[r2SCAN+rVV10 shifted to the HSE06 gap] triclinic C₁₈H₂₂CuN₄O₆ [P1̄]: refractive index n at 28° from [100] (λ = 589 nm) = 1.54, principal index of refraction at λ = 589 nm with vibration direction 24° from c = 1.76, RI at 589 nm (vibration direction 39° from b) = 1.84
[r2SCAN shifted to the HSE06 gap + spin-orbit coupling] tetragonal LaBiV₂O₈ [I4̄m2]: ordinary refractive index at 589 nm = 2.15, n (E ∥ c, λ = 589 nm) = 2.39